First-principles data

According to r2SCAN+rVV10, Al2SrTe4 (I422, No. 97) (at T = 600 K) has a cubic anharmonic force as a percentage of the harmonic force at classical thermal displacements of 26, a percentage contribution of four-phonon processes to the scattering of heat-carrying phonons of 20 and a percentage contribution of tunneling to thermal conductivity of 13. According to DFT-r2SCAN, Cu2GeSe4Sr (Ama2, No. 40) (at T = 300 K) has a cubic anharmonic force as a percentage of the harmonic force at classical thermal displacements of 21, a percentage contribution of four-phonon processes to the scattering of heat-carrying phonons of 7 and a percentage contribution of tunneling to thermal conductivity of 15.